Simulation summary

HSE06 with spin–orbit coupling predicts that conduction electrons in Zn2BaSb2 (Pnma, No. 62) has an absolute Seebeck coefficient S(T = 600 K) at doping level N = 1e+18 cm⁻³ of -61 uV/K, an absolute Seebeck coefficient S(T = 600 K) at doping level N = 1e+19 cm⁻³ of -110 uV/K and an absolute Seebeck coefficient S(T = 600 K) at doping level N = 1e+20 cm⁻³ of -109 uV/K.
HSE06 with spin–orbit coupling predicts that conduction electrons in TiCa4N4 (P-1, No. 2) has an absolute Seebeck coefficient S(T = 600 K) at doping level N = 1e+18 cm⁻³ of -504 uV/K, an absolute Seebeck coefficient S(T = 600 K) at doping level N = 1e+19 cm⁻³ of -308 uV/K, an absolute Seebeck coefficient S(T = 600 K) at doping level N = 1e+20 cm⁻³ of -134 uV/K and an absolute Seebeck coefficient S(T = 600 K) at doping level N = 1e+21 cm⁻³ of -44 uV/K.
r²SCAN with spin–orbit coupling gives conduction electrons in Bi4Mg5Ca (P-3m1, No. 164) (remark: The undoped crystal's own electrons and holes change the coefficient by 10 μV/K or more up to 10¹⁹ per cm³ at 300 K, up to 10²⁰ at 600 K and up to 10²⁰ at 900 K, and the second set's often at heavier doping and lower temperature too. Those values hang on the gap, and on giving electrons and holes the same relaxation time. r2SCAN usually makes a gap too narrow. HSE06 gives these bands no gap) an absolute Seebeck coefficient S(T = 600 K) at doping level N = 1e+18 cm⁻³ of -81 uV/K, an absolute Seebeck coefficient S(T = 600 K) at doping level N = 1e+19 cm⁻³ of -109 uV/K, an absolute Seebeck coefficient S(T = 600 K) at doping level N = 1e+20 cm⁻³ of -167 uV/K and an absolute Seebeck coefficient S(T = 600 K) at doping level N = 1e+21 cm⁻³ of -37 uV/K.
r²SCAN with spin–orbit coupling gives conduction electrons in Nb2SrO6 (C2/m, No. 12) an absolute Seebeck coefficient S(T = 600 K) at doping level N = 1e+18 cm⁻³ of -666 uV/K, an absolute Seebeck coefficient S(T = 600 K) at doping level N = 1e+19 cm⁻³ of -468 uV/K, an absolute Seebeck coefficient S(T = 600 K) at doping level N = 1e+20 cm⁻³ of -275 uV/K and an absolute Seebeck coefficient S(T = 600 K) at doping level N = 1e+21 cm⁻³ of -119 uV/K.
HSE06 with spin–orbit coupling gives conduction electrons in WTiCaO6 (P-31c, No. 163) (remark: The electrons are so heavy that they may hop rather than move in bands, which the calculation assumes) an absolute Seebeck coefficient S(T = 600 K) at doping level N = 1e+18 cm⁻³ of -878 uV/K, an absolute Seebeck coefficient S(T = 600 K) at doping level N = 1e+19 cm⁻³ of -680 uV/K, an absolute Seebeck coefficient S(T = 600 K) at doping level N = 1e+20 cm⁻³ of -481 uV/K and an absolute Seebeck coefficient S(T = 600 K) at doping level N = 1e+21 cm⁻³ of -285 uV/K.
HSE06 with spin–orbit coupling gives conduction electrons in Ga5AuTe8 (C2, No. 5) an absolute Seebeck coefficient S(T = 600 K) at doping level N = 1e+18 cm⁻³ of -394 uV/K, an absolute Seebeck coefficient S(T = 600 K) at doping level N = 1e+19 cm⁻³ of -232 uV/K and an absolute Seebeck coefficient S(T = 600 K) at doping level N = 1e+20 cm⁻³ of -101 uV/K.
HSE06 with spin–orbit coupling gives conduction electrons in Nb2BaO6 (Pmma, No. 51) an absolute Seebeck coefficient S(T = 600 K) at doping level N = 1e+18 cm⁻³ of -626 uV/K, an absolute Seebeck coefficient S(T = 600 K) at doping level N = 1e+19 cm⁻³ of -428 uV/K, an absolute Seebeck coefficient S(T = 600 K) at doping level N = 1e+20 cm⁻³ of -231 uV/K and an absolute Seebeck coefficient S(T = 600 K) at doping level N = 1e+21 cm⁻³ of -66 uV/K.
r²SCAN with spin–orbit coupling gives electrons in La2AgCuO2S2 (P-4m2) an absolute Seebeck coefficient S(T = 600 K) at doping level N = 1e+18 cm⁻³ of -471 uV/K, an absolute Seebeck coefficient S(T = 600 K) at doping level N = 1e+19 cm⁻³ of -277 uV/K, an absolute Seebeck coefficient S(T = 600 K) at doping level N = 1e+20 cm⁻³ of -112 uV/K and an absolute Seebeck coefficient S(T = 600 K) at doping level N = 1e+21 cm⁻³ of -26 uV/K.